First-principles data

With DFT-PBE, we obtain for K2SrSnCl6 (P4/mmm, no. 123) a calculated density of 2.313 g/cm^3, a mean nearest-neighbour (NN) spacing of 3.022 Å, a cell parameter a of 5.627 Å, a lattice parameter c of 11.27 Å and an average Sr-site bond length (6 nearest neighbors) of 2.828 Å.
Calculations on FeReS4 (P2/m) with DFT-PBEsol yield a volume per atom of 14 Å^3/atom.
Calculations on CaGa2 (P6/mmm) with SevenNet-0 (machine-learned potential) yield a volume per atom of 23 Å^3/atom.
With DFT-PBE, we obtain for K2CdSiSe4 (I-4, no. 82) (+1.5% strain along [110], no Poisson relaxation) a lowest optical phonon frequency at Γ (imaginary shown as negative) of 36.65 1/cm.
With PET-OMAD-S (machine-learned potential), we obtain for Ge3Sn (P-4m2, no. 115) an elastic tensor component C44 of 36.06 GPa, an isotropic Poisson ratio (VRH) of 0.278, an empirically estimated Vickers hardness of 4.315 GPa, a longitudinal sound velocity vl (polycrystalline) of 4.131 km s⁻¹, a transverse wave speed cT in a polycrystalline solid of 2.289 km s⁻¹ and a Debye temperature from elastic constants of 257.5 K.
With DFT-PBE, we obtain for MgCu4O5 (I-4) a density of states within about 0.2 eV of the Fermi energy of 0.927 states/eV per atom.
With DFT-PBEsol, we obtain for FeCoTe2 (Imm2) a volume per atom of 17 Å^3/atom.
Calculations on a sheet of Bi2Te3 (bismuth(III) telluride) (under an in-plane biaxial strain of +2%) with DFT-PBE yield an EA of 4.8 eV.